First-principles data

Formula  Case  Method  Remark  Result
a-SiO2 with an OH site density of 4.1 sites/nm²  reaction O-H* + Ir(acac)3 → O-Ir(acac)2* + Hacac (Ir(acac)3 = tris(acetylacetonato)iridium) at a full inhibitor layer of (dimethylamino)trimethylsilane (bound by SiMe3(NMe2) + H* → SiC3H9* + C2H7N; 2.8 per nm²), less one molecule per cell,, 1.45 nm² surface unit cell  ωB97M-V//r²SCAN+rVV10  not checked against measurements; from a constrained structure, not a true saddle; one patch of a glass that a learned potential made; the slab has a lower form; the top may be a constrained point on the way into the layer  transition-state energy (relative to the separated reactants) 0.79 eV
a-Si3N4 with 4.3 NH2/nm² and 4.3 NH/nm²  reaction N-H* + Hf(MeCp)2Me(OMe) → N-Hf(MeCp)2Me* + MeOH (Hf(MeCp)2Me(OMe) = methoxo(methyl)bis(methylcyclopentadienyl)hafnium) at a full inhibitor layer of acetic acid (bound by AcOH + NH2* → C2H3O2* + NH3; 4.3 per nm²), 1.16 nm² surface unit cell  r²SCAN+rVV10  not checked against measurements; a spectator ligand has slipped on or left its metal; its edge-sharing tetrahedra may be unusually reactive; one patch of a glass that a learned potential made; the slab has a lower form  transition-state energy (relative to the separated reactants) 1.51 eV; activation barrier (from the adsorbed state) 2.37 eV; shift of the transition-state energy by the inhibitor (inhibited less uninhibited surface, each at its best site) 1.59 eV; reaction energy (from the separated reactants to the adsorbed products) 1.12 eV; reaction energy (from the separated reactants to the separated products) 1.98 eV
a-Al2O3 with an OH site density of 7.2 sites/nm²  reaction Hf(OiPr)4 → Hf(OiPr)3* + OiPr* (Hf(OiPr)4 = tetraisopropoxohafnium), 2.22 nm² surface unit cell  HSE06-D3(BJ)//r²SCAN+rVV10  r2SCAN+rVV10 missed its lab check on barriers; a higher saddle may lie on the way; an unconfirmed saddle; one patch of a glass that a learned potential made; other bonds change too; the saddle may be that of another motion; the slab has a lower form  transition-state energy (relative to the separated reactants) -2.63 eV
bare W(110) slab  reaction Mo(C6H6)2 → C12H11Mo* + H* (by C-H scission) at a full inhibitor layer of bis(dimethylamino)dimethylsilane (bound by SiMe2(NMe2)2 → SiC4H12N* + C2H6N*; 1.3 per nm²), 1.48 nm² surface unit cell  r²SCAN+rVV10  not checked against measurements; a structure isn't fully relaxed; the inhibitors move aside, over an unknown barrier  transition-state energy (relative to the separated reactants) 0.50 eV; shift of the transition-state energy by the inhibitor (inhibited less uninhibited surface, each at its best site) 4.34 eV; reaction energy (from the separated reactants to the adsorbed products) -0.15 eV
bare Ru(0001) slab  reaction Hf(NMe2)4 → C8H23HfN4* + H* (by C-H scission; Hf(NMe2)4 = tetrakis(dimethylamido)hafnium) at a full inhibitor layer of N,N-dimethylaniline (bound by PhNMe2 → C8H10N* + ½ H2; 1.9 per nm²), less one molecule per cell,, 1.57 nm² surface unit cell  rev-vdW-DF2//r²SCAN+rVV10  not checked against measurements  transition-state energy (relative to the separated reactants) -1.49 eV; activation barrier (from the adsorbed state) 0.36 eV; shift of the transition-state energy by the inhibitor (inhibited less uninhibited surface, each at its best site) 1.35 eV; reaction energy (from the separated reactants to the adsorbed products) -2.10 eV